With r2SCAN, we obtain for NaAg3Ge2O6 (P6322) a magnetization M of 0.00 μ_B/atom.
With r2SCAN, we obtain for Fe$_{2}$AlGe (Fm$\bar{3}$m) a magnetization M of 0.00 μ_B/atom.
With r2SCAN, we obtain for K6PdPt(HSO3)2(SO3)2Cl4 (P1) a magnetization M of 0.00 μ_B/atom.
With r2SCAN, we obtain for Cr$_{2}$RhPt$_{2}$ (I4/mmm) a magnetization M of 0.00 μ_B/atom.
With r2SCAN, we obtain for Ti$_{8}$MoC$_{6}$Sb$_{2}$ (Cm) a magnetization M of 0.00 μ_B/atom.
Calculations on Tl$_{4}$Ca$_{8}$FeTiNb$_{10}$O$_{39}$ (P1) with r²SCAN+U (remark: the magnetic order is undecided) yield a magnetization M of 0.06 μ_B/atom.
Calculations on Ba$_{35}$GdInGe$_{15}$O$_{4}$ (Pm) with r2SCAN yield a magnetization M of 0.00 μ_B/atom.
With r2SCAN, we obtain for PdHf8Sb4Te8 (R-3m) a magnetization M of 0.00 μ_B/atom.
Calculations on BaCaSi (P4/nmm) with optB86b-vdW yield a magnetization M of 0.00 μ_B/atom.
Calculations on Na6MgCd8Al8P16 (P1) with r2SCAN yield a magnetization M of 0.00 μ_B/atom.
With r2SCAN, we obtain for Co$_{4}$Pt$_{20}$SiP$_{3}$ (P4/mmm) a magnetization M of 0.00 μ_B/atom.
Calculations on LuHf$_{2}$O$_{5}$I (P2$_{1}$/c) with r2SCAN yield a magnetization M of 0.00 μ_B/atom.
Calculations on Ag$_{8}$InAl$_{6}$MoF$_{32}$ (P$\bar{1}$) with r²SCANh (remark: the magnetic order is undecided) yield a magnetization M of 0.06 μ_B/atom.
With r2SCAN, we obtain for Bi$_{4}$PdO$_{5}$(SO$_{4}$)$_{2}$ (P$\bar{4}$) a magnetization M of 0.00 μ_B/atom.
With r2SCAN, we obtain for ordered Ti$_{3}$In$_{0.5}$Ga$_{0.5}$ (P$\bar{6}$m2) a magnetization M of 0.00 μ_B/atom.
Calculations on lead lutetium tantalate (Pnma) with r²SCAN+rVV10 yield a magnetization M of 0.00 μ_B/atom.
With r2SCAN, we obtain for VMo$_{7}$Ge$_{6}$Si$_{10}$ (Pmma) a magnetization M of 0.00 μ_B/atom.
With r2SCAN, we obtain for Th$_{2}$GeC (R$\bar{3}$m) a magnetization M of 0.00 μ_B/atom.
Calculations on GeSi4P5 (P42/m) with r2SCAN yield a magnetization M of 0.00 μ_B/atom.
Calculations on ScHf$_{4}$O$_{9}$(OH) (Pca2$_{1}$) with r2SCAN yield a magnetization M of 0.00 μ_B/atom.
With r²SCAN+rVV10, we obtain for KCuS (Cmcm) a magnetization M of 0.00 μ_B/atom.
Calculations on Mn$_{13}$Ge$_{2}$I$_{24}$ (P$\bar{3}$) with r²SCAN+U+rVV10 (remark: the magnetic order is undecided) yield a magnetization M of 1.51 μ_B/atom.
Calculations on TiBrCl (R3m) with HSE06+D3 (remark: the magnetic order is undecided) yield a magnetization M of 0.00 μ_B/atom.
Calculations on Cs$_{2}$RuIr$_{7}$Te$_{16}$ (Pm) with r²SCAN+rVV10 yield a magnetization M of 0.00 μ_B/atom.
Calculations on Na3IrAu2Sn3 (P-62m) with r2SCAN yield a magnetization M of 0.00 μ_B/atom.
With r2SCAN, we obtain for Co$_{10}$GeB$_{3}$ (Fm$\bar{3}$m) a magnetization M of 0.84 μ_B/atom.
Calculations on Li6MgTe4 (P42/nmc) with r2SCAN yield a magnetization M of 0.00 μ_B/atom.
With r2SCAN, we obtain for In$_{8}$Al$_{8}$Se$_{7}$S$_{9}$ (P$\bar{1}$) a magnetization M of 0.00 μ_B/atom.
Calculations on Sr4AcAsSe4 (P21/m) with r²SCAN+rVV10 yield a magnetization M of 0.00 μ_B/atom.
Calculations on In2O3 (Pnma) with r2SCAN yield a magnetization M of 0.00 μ_B/atom.
Calculations on Pt$_{2}$BiSb (P$\bar{6}$m2) with rev-vdW-DF2 yield a magnetization M of 0.00 μ_B/atom.
Calculations on PbTcO3 (C2/c) with r2SCAN yield a magnetization M of 0.00 μ_B/atom.